| Compound | Method | Transition-state energy relative to the separately adsorbed reactants [eV] |
|---|---|---|
| c-[C(CHCH)CH(O)CHCHCHCH]* + O* → c-[C(CHC)CH(O)CHCHCHCH]* + OH* on Ru(10-11) | RPBE//rev-vdW-DF2 | 1.26 |